DFT results

Compound & Symmetry & Case & Functional & Remark & Result \\
\hline
α-quartz SiO2 & P3221 & Zr_{Si}–V_{Si}, charge -1, spin 1/2, about C1 symmetry, nucleus: O with 1 O at 1.32 Å and 1 Zr at 2.42 Å, part of the defect and with the most spin & r²SCAN on HSE06 geometries & in a test radical the isotropic part was over 25% off the all-electron value & isotropic hyperfine interaction with the oxygen-17 nucleus -86.3 MHz; A_dip(¹⁷O) (A∥ = A_iso + 2A_dip) -111 MHz \\
monoclinic HfO2 & - & In_{Hf}, charge 0, spin 1/2, about C1 symmetry, nucleus: O with 2 Hf at 2.07 to 2.11 Å, 1 O at 2.33 Å and 1 In at 2.49 Å, with the most spin & DD-PBE0 on HSE06 geometries & a lower, rearranged state exists & isotropic hyperfine interaction with the oxygen-17 nucleus -45.3 MHz; A_dip(¹⁷O) (A∥ = A_iso + 2A_dip) -96.8 MHz; ¹⁷O NQCC -11.6 MHz; N↑ − N↓ in the atom's Voronoi cell 0.622 electrons \\